| Formula | Symmetry | Method | Lattice parameter a [Å] | D$_{calc}$ [g/cm³] | Average nearest-neighbor distance [Å] | Minimum first-shell distance around Ga [Å] | Distance from Ga to its farthest first-shell neighbor [Å] |
|---|---|---|---|---|---|---|---|
| Al3GaAs4 | P-43m | GGA-PBEsol | 5.677 | 4.087 | 2.458 | 2.459 | 2.459 |